Simulation summary

AlGaN₂ in No. 156, -0.5% equibiaxial strain in (0001)
functional: DFT-PBEsol
cell volume per atom: 10.9 Å^3/atom

Ga₂BP₃ in No. 156
functional: DFT-PBEsol
direction-averaged hole mass mh (harmonic mean): 0.240 m_0
polycrystalline shear modulus in the Voigt-Reuss-Hill approximation: 65.46 GPa
Young's modulus E in the Hill approximation: 161.3 GPa
C11: 183.3 GPa
C12: 54.41 GPa

W₂SSe₃ in No. 11
functional: DFT (LDA)
remark: doubtful: it includes the strain energy of another functional's geometry
formation energy from the elements: -0.71 eV/atom

Ti₃ZrO₈ in No. 6
functional: DFT-PBEsol
formation energy from the elements: -3.16 eV/atom

WNbTe₄, 2D sheet
functional: DFT (LDA)
electronic DOS in a window of about ±0.2 eV centered on the Fermi energy: 0.722 states/eV per atom

W3MoS4Se4 in P-6m2
functional: PBE+D3(BJ)
length of lattice vector a: 3.213 Å
c lattice constant: 24.91 Å
mass density: 8.139 g/cc
mean NN distance: 2.470 Å

Sc2Ni2SnS in R3m
functional: DFT-PBEsol
cell volume per atom: 16.8 Å^3/atom

ZnHgCdSe₃ in No. 156, constrained to the CdHgZnS₃ lattice
functional: DFT-r2SCAN
mean NN distance: 2.450 Å
mean distance d_avg of the 4 nearest atoms from the Se site: 2.490 Å